compound & system & functional & remark & quartet–doublet electronic energy gap (E_Q − E_D) [eV] \\
\hline
gaseous Mo(cod)⁻ & doublet, anion of: (1,5-cyclooctadiene)molybdenum & ωB97M-V//ωB97X-D3(BJ) & a ground state's spin is unsure; spin-contaminated & 0.05 \\
gaseous TaOI⁻ & doublet, anion of: iodooxotantalum & PBE0-D3(BJ)//ωB97X-D3(BJ) & - & 0.05 \\